compound	symmetry	case	functional	result
CuBF6	C2/m	-	r²SCAN+rVV10	largest atomic magnetic moment 1.14 Bohr magnetons; net magnetization 0.00 T; energy of the lowest non-ferromagnetic order relative to the ferromagnetic state -153 meV per magnetic atom
Zr23O4N28	C2/m	(010) surface	r2SCAN	surface energy 2.1 J/m2
Ba7LaTa15TcO48	P3	-	HSE06	calculated E_gap 3.8 eV
L12 Rh3Nb	-	(221) face	r2SCAN	workfunction 4.5 eV
Zr3Hf3O10Se2	Pc	-	r2SCAN	total magnetic moment per atom 0.0 Bohr magnetons per atom
Cd4MgSe5	I-4	-	r²SCAN+rVV10	bulk modulus B0 53 GPa
Re2Ti	I4/mmm	-	r2SCAN	total magnetic moment per atom 0.0 Bohr magnetons per atom
AcBa2SF5	P4/nmm	-	r2SCAN	modulus of rigidity 32 GPa; elastic modulus (E) 83 GPa